With PBEsol, we obtain for ZrCaSeO6 (P312) (with the lattice vectors of CaZrTeO6) a Hill shear modulus of 41.27 GPa, a Young's modulus (Voigt–Reuss–Hill average) of 105.0 GPa, an elastic stiffness coefficient c11 of 200.2 GPa, an elastic stiffness coefficient c12 of 94.00 GPa and an elastic stiffness coefficient c13 of 27.65 GPa. With PBEsol, we obtain for YbTlBr3 (Pm-3m) (with the lattice vectors of CsYbBr3) (remark: 4f levels left out) a Hill shear modulus of 10.72 GPa, a Young's modulus (Voigt–Reuss–Hill average) of 27.73 GPa, an elastic stiffness coefficient c11 of 54.11 GPa, an elastic stiffness coefficient c12 of 6.56 GPa and an elastic stiffness coefficient c44 of 5.87 GPa. With PET-OMat-S (machine-learned potential), we obtain for Ag3MnF7 (Cm) a Hill shear modulus of 9.12 GPa, a Young's modulus (Voigt–Reuss–Hill average) of 24.80 GPa, a VRH Poisson's ratio of 0.359, a longitudinal wave velocity of the polycrystalline aggregate of 2.837 km/s, an aggregate shear-wave velocity VS of 1.329 km/s and a Debye temperature from elastic constants of 180.8 K. Calculations on Zn2TlNaP2 (P-3m1) with PET-OMat-S (machine-learned potential) yield a Hill shear modulus of 24.56 GPa, a Young's modulus (Voigt–Reuss–Hill average) of 60.95 GPa, an elastic stiffness coefficient c11 of 119.1 GPa, an elastic stiffness coefficient c12 of 37.85 GPa, an elastic stiffness coefficient c13 of 12.63 GPa and an elastic stiffness coefficient c33 of 42.41 GPa.